Computed values

Q: What does DFT (r2SCAN) give for orthorhombic MnHf3 in Immm?
A: The partial DOS of Hf 5d states at EF per eV and Hf atom is 0.42 and the partial DOS of Mn 3d states at EF per eV and Mn atom is 0.32.

Task: estimate the DFT (r2SCAN) result for Hf4In2BN in P-3m1.
Answer: ΔEf -0.8 eV/atom

Task: estimate the r2SCAN+rVV10 shifted to the HSE06 gap result for Na2In2Te3Se in C2.
Answer: n (E ∥ b, λ = 589 nm) 2.70, n (λ = 589 nm, E at 13° to a) 2.72 and refractive index at 589 nm at 19° to the c axis 2.73

Q: What does r2SCAN with spin–orbit coupling give for orthorhombic Bi2ScRb3 in Ibam?
A: The valence-band spin splitting is 0.00 meV, the α (VB spin splitting) is 0.00 eV Å, the spin-splitting energy ΔE (CB) is 0.00 meV and the conduction band spin splitting parameter αc is 0.00 eV Å.

Q: What does DFT (r2SCAN) give for orthorhombic PtRu2Ta3 in Pmma?
A: The color coordinate L* is 79, the CIE 1976 a* coordinate is 1, the b* is 2 and the C* value in CIELAB color space is 2.

Task: estimate the r2SCAN+rVV10 result for orthorhombic YLa2Te4 in Imma.
Answer: bare intraband plasma frequency ħω_p 2.97 eV, minimum unscreened ħω_p over polarizations 2.69 eV, lowest plasmon energy 1.09 eV, above-plasmon transparency window width 0.65 eV, total solar absorptance of an opaque surface 70 % and T_lum (film thickness 10 nm) 56 %

Task: estimate the DFT (r2SCAN) result for hexagonal Al3Be2NiHf3 in P-62m.
Answer: imaginary part of the dielectric constant due to interband transitions at 3 eV 13 and imaginary part of the dielectric constant due to interband transitions at 5 eV 9.1

Q: What does r2SCAN+U give for MgFeCr4O8 in Cm?
A: The bulk modulus B is 190 GPa.